Calculated properties

Q: What does B2GP-PLYP-D3(BJ)//ωB97X-D3(BJ) give for the gas-phase dissociative electron attachment e⁻ + Al2Me6 → AlMe3⁻ + AlMe3 (remark: not checked against measurements)?
A: The thermochemical threshold at 0 K is 0.95 eV.

Task: estimate the ωB97M-V//ωB97X-D3(BJ) result for the gas-phase dissociative ionization e⁻ + Zr(MeCp)Me(OMe) → Zr(MeCp)(OMe)⁺ + CH3 + 2 e⁻ (remark: not checked against measurements).
Answer: thermochemical threshold at 0 K 8.56 eV